Calculated properties

SevenNet-0 (machine-learned potential) predicts that tetragonal CsRbTeF$_{4}$Br$_{2}$ (No. 119) has a formation energy of -2.02 eV/atom.